| formula | space group | method | avg. distance from Pb to its 22 NNs [Å] |
|---|---|---|---|
| La<sub>6</sub>SnPbO<sub>4</sub> | No. 65 | r2SCAN | 3.899 |